La4 Te7 [Cmm2], bromine incorporated on the tellurium sublattice (Br_{Te}) (5-fold site), substituted fraction x = 1/21 by PET-MAD-S 1.6 (machine-learned potential) → energy of substitution -0.75 eV